Simulation summary

* A15 Nb3Pb, In-on-Pb substitution, 25% In: DFT-PBEsol (remark: doubtful) density of states within about 0.4 eV of the Fermi level 1.163 states/eV per atom
* TaNbCN in P3m1, neutral missing Nb atom, 36-atom cell: DFT-PBEsol density of states within about 0.4 eV of the Fermi level 0.482 states/eV per atom